Experimentally, WS2 (R3m) has a smallest direct gap of 2.06 eV (3R, 77 K, A exciton transition energy, exciton binding not added). When 3R-WS2 (space group R3m) is calculated with PBE+D3(BJ), the calculated lowest direct band-gap energy E_dir is 1.924 eV.